First-principles data

compound; case; theory; remark; enthalpy change of the reaction at 298 K [eV]
the reaction RuCl2(CO)3(g) + 1/2 N2H4(g) → Ru(s) + 3 CO(g) + 1/2 N2(g) + 2 HCl(g); -; ωB97M-V with measured sublimation enthalpies; this method missed its lab check; 0.21
overall reaction Mo(CO)6 (g) + 2SiCl4 (g) + 4H2 (g) → MoSi2 (s) + 6CO (g) + 8HCl (g); -; ωB97M-V with measured sublimation enthalpies and rev-vdW-DF2's formation energy of the solid; this method missed its lab check; 6.85
the reaction Rh(CH2CHCH2)(CO)2(g) + 4 O2(g) → Rh(s) + 5 CO2(g) + 5/2 H2(g); -; CCSD(T) with measured sublimation enthalpies; -; -18.35
reaction Mo(N(CH3)2)4(g) + 3 BH3(g) → Mo(s) + 3 BH2N(CH3)2(g) + HN(CH3)2(g) + H2(g); -; ωB97M-V with measured sublimation enthalpies; this method missed its lab check; -7.32
reaction NbBr5(g) + 2 SiHCl3(g) + 9/2 H2(g) → NbSi2(s) + 5 HBr(g) + 6 HCl(g); -; ωB97M-V with measured sublimation enthalpies and rev-vdW-DF2's formation energy of the solid; this method missed its lab check; 5.05
reaction Ir(CH2CHCH2)3(g) + AlI3(g) + 3/2 H2(g) → IrAl(s) + 3 CH3CHCH2(g) + 3/2 I2(g); -; ωB97M(2) with measured sublimation enthalpies and rev-vdW-DF2's formation energy of the solid; the same calculation in ωB97M-V missed its lab check; 0.08
reaction 3 NiCp2(g) + 2 SiCl4(g) + 7 H2(g) → Ni3Si2(s) + 6 CpH(g) + 8 HCl(g); -; CCSD(T) with measured sublimation enthalpies and rev-vdW-DF2's formation energy of the solid; -; 2.75
reaction IrCp(CO)2(g) + 25/2 O3(g) → Ir(s) + 5 CO2(g) + 2 CO(g) + 25/2 O2(g) + 5/2 H2O(g); -; ωB97M-V with measured sublimation enthalpies; this method missed its lab check; -50.38
reaction Ru(acac)2(CO)2(g) + 8/3 SiH2I2(g) → RuSi(s) + SiI4(g) + 2 CH3CHO(g) + 4/3 CH3CCH(g) + 2/3 SiI2(g) + 4 CO(g) + 3 H2(g); acac: acetylacetonate; ωB97M-V with measured sublimation enthalpies and rev-vdW-DF2's formation energy of the solid; this method missed its lab check; 5.35
reaction Ti(N(CH3)2)4(g) + 3/2 [Al(N(CH3)2)3]2(g) → Al3Ti(s) + 13 CH3NCH2(g) + 13/2 H2(g); -; ωB97M(2) with measured sublimation enthalpies and rev-vdW-DF2's formation energy of the solid; the same calculation in ωB97M-V missed its lab check; 19.91